First-principles data

Task: estimate the DFT-HSE06 result for CaRuCoAs<sub>2</sub> [No. 119] (remark: doubtful: it relaxed to a cell whose proportions differ from the given one's by over 8%).
Answer: density of states within about 0.2 eV of the Fermi level 0.239 states/eV per atom, shear modulus (Hill average) 67.84 GPa, Young's modulus (Hill average) 168.2 GPa, elastic constant C11 230.1 GPa, elastic constant C12 78.78 GPa and elastic constant C13 67.94 GPa